Calculated properties

monoclinic ordered Sc$_{1.5}$Al$_{0.5}$BN$_{3}$ [Cm, No. 8] by DFT (PBEsol) -> crystallographic density D$_{x}$ 3.196 g cm⁻³, mean nearest-neighbour distance 1.699 Å, lattice parameter a 11.79 Å, cell parameter along the b axis 3.148 Å, cell length c 7.601 Å, β (conventional cell) 99.87 degrees
TiGe2O6 [C2] by DFT (PBEsol) -> crystallographic density D$_{x}$ 3.501 g cm⁻³, lattice parameter a 9.525 Å, cell parameter along the b axis 4.985 Å, cell length c 5.778 Å, β (conventional cell) 91.49 degrees, average distance from Ti to its 4 nearest neighbors 1.809 Å
orthorhombic HfTi$_{2}$N$_{3}$ [Immm, No. 71] by DFT (PBEsol) -> crystallographic density D$_{x}$ 8.692 g cm⁻³, mean nearest-neighbour distance 2.126 Å, lattice parameter a 3.056 Å, cell parameter along the b axis 4.321 Å, cell length c 9.151 Å, average distance from Hf to its 6 nearest neighbors 2.178 Å
Hf4Ta3NbRe4 [P2/m] by DFT (PBEsol) -> crystallographic density D$_{x}$ 16.05 g cm⁻³, mean nearest-neighbour distance 2.800 Å, lattice parameter a 5.466 Å, cell parameter along the b axis 5.285 Å, cell length c 7.501 Å, β (conventional cell) 90.07 degrees
orthorhombic magnesium cobaltite [Cmcm, No. 63] by DFT-LDA -> crystallographic density D$_{x}$ 5.970 g cm⁻³, mean nearest-neighbour distance 1.883 Å, lattice parameter a 2.774 Å, cell parameter along the b axis 9.029 Å, cell length c 9.161 Å, average distance from Mg to its 8 nearest neighbors 2.206 Å
cubic ordered Al$_{0.75}$In$_{0.25}$Sb [Pm$\bar{3}$m, No. 221] by DFT (PBEsol) -> crystallographic density D$_{x}$ 5.827 g cm⁻³, mean nearest-neighbour distance 2.897 Å, lattice parameter a 5.795 Å, average distance from In to its 6 nearest neighbors 2.897 Å, average distance from Al to its 6 nearest neighbors 2.897 Å
cubic ordered Cs$_{0.75}$Rb$_{0.25}$H [Pm$\bar{3}$m, No. 221] by DFT (PBEsol) -> crystallographic density D$_{x}$ 3.425 g cm⁻³, mean nearest-neighbour distance 3.093 Å, lattice parameter a 6.186 Å, average distance from Rb to its 6 nearest neighbors 3.093 Å, average distance from Cs to its 6 nearest neighbors 3.093 Å
rhombohedral ordered In$_{0.5}$Ga$_{0.5}$ScO$_{3}$ [R3, No. 146] by DFT (PBE) -> crystallographic density D$_{x}$ 5.196 g cm⁻³, mean nearest-neighbour distance 2.043 Å, lattice parameter a 5.345 Å, cell length c 14.35 Å, average distance from Sc to its 6 nearest neighbors 2.143 Å
cubic RuRh$_{3}$Al$_{4}$ [Im$\bar{3}$m, No. 229] by r2SCAN meta-GGA -> crystallographic density D$_{x}$ 8.161 g cm⁻³, mean nearest-neighbour distance 2.577 Å, lattice parameter a 5.950 Å, average distance from Rh to its 8 nearest neighbors 2.577 Å, average distance from Ru to its 8 nearest neighbors 2.577 Å
Cs2PtCl3Br3 [R3m] by DFT (PBE) -> crystallographic density D$_{x}$ 4.199 g cm⁻³, mean nearest-neighbour distance 2.736 Å, lattice parameter a 7.678 Å, cell length c 18.75 Å, average distance from Cs to its 12 nearest neighbors 3.846 Å
cubic Co$_{3}$Cu [Pm$\bar{3}$m, No. 221] by DFT (PBEsol) -> crystallographic density D$_{x}$ 9.277 g cm⁻³, mean nearest-neighbour distance 2.478 Å, lattice parameter a 3.504 Å, average distance from Cu to its 12 nearest neighbors 2.478 Å, average distance from Co to its 12 nearest neighbors 2.478 Å
tetragonal FePdSn$_{4}$ [I422, No. 97] by DFT (PBEsol) -> crystallographic density D$_{x}$ 9.127 g cm⁻³, mean nearest-neighbour distance 2.787 Å, lattice parameter a 6.450 Å, cell length c 5.571 Å, average distance from Sn to its 15 nearest neighbors 3.210 Å
Al3In2GaP3As3 [Cm] by DFT (PBEsol) -> crystallographic density D$_{x}$ 4.174 g cm⁻³, mean nearest-neighbour distance 2.414 Å, lattice parameter a 6.987 Å, cell parameter along the b axis 12.11 Å, cell length c 6.964 Å, β (conventional cell) 109.5 degrees
trigonal ordered Sr$_{0.75}$Ca$_{0.25}$Mg$_{2}$ [P3m1, No. 156] by DFT (PBEsol) -> crystallographic density D$_{x}$ 2.315 g cm⁻³, mean nearest-neighbour distance 3.288 Å, lattice parameter a 6.390 Å, cell length c 10.09 Å, average distance from Ca to its 16 nearest neighbors 3.732 Å, average distance from Sr to its 16 nearest neighbors 3.750 Å
tetragonal ordered TaSn$_{0.5}$Ge$_{0.5}$O$_{4}$ [I$\bar{4}$, No. 82] by DFT (PBE) -> crystallographic density D$_{x}$ 8.138 g cm⁻³, mean nearest-neighbour distance 1.926 Å, lattice parameter a 5.133 Å, cell length c 10.55 Å, average distance from Sn to its 4 nearest neighbors 2.352 Å, average distance from Ta to its 4 nearest neighbors 2.018 Å
monoclinic ordered Hf$_{0.5}$Zr$_{0.5}$O$_{2}$ [P2$_{1}$, No. 4] by DFT (PBEsol) -> crystallographic density D$_{x}$ 8.059 g cm⁻³, mean nearest-neighbour distance 2.075 Å, lattice parameter a 5.103 Å, cell parameter along the b axis 5.187 Å, cell length c 5.269 Å, β (conventional cell) 99.58 degrees